First-principles data

compound  system  functional  remark  quadrupole coupling C_Q of ¹⁷O [MHz]
amorphous InGaZnO4 (cooled at 3 K/ps)  O atom (bonded to 2 Ga and 1 Zn at 1.86 to 1.94 Å), defect-free, quenched sample 1  r2SCAN with semicore states  such values missed their lab check; a learned potential made the glass  4.41